Compound; Symmetry; System; Method; Remark; Result
NbMo3S3Se5; Cm; Bi substituting for Se (site 3 of 5), 1 in 10; HSE06+D3(BJ); -; mean density of states in a window of roughly ±0.4 eV centred on EF 0.292 states/eV per atom
cubic Y3Fe4Si4; #217; neutral Y vacancy (V_Y), 33-atom simulation cell, with respect to the elemental phases; HSE06; doubtful: it includes the strain energy of another functional's geometry; formation energy E_f 4.06 eV